Simulation summary

* Mg2Cd3S3Se2 (R3m): PBEsol+D3 harmonic average of the effective mass of holes over crystal directions 0.358 m_e
* Ge2Si (Cm): LDA computed width of the largest electronic gap close to EF 0.201 eV, computed HOMO-LUMO gap 0.201 eV
* Ru2Rh (P-3m1): PBEsol electronic DOS in a window of about ±0.4 eV centered on the Fermi energy 1.003 states/eV per atom
* Y2Fe2CSn2 (C2/m), (010) surface, 8.1 Å film: PBEsol γ_surf 1.79 J/m^2